the (001) trirutile-type Bi2MgO6 surface (4.9 Å thick) was studied in hybrid DFT (HSE06), where its ionization potential (IP) equals 7.76 eV.